Q: What does r2SCAN meta-GGA give for Ti6Rh2Al (C2/m)?
A: The nearest neighbours (Ti–Rh) is 2.61 Å and the nearest neighbours (Rh–Al) is 2.72 Å.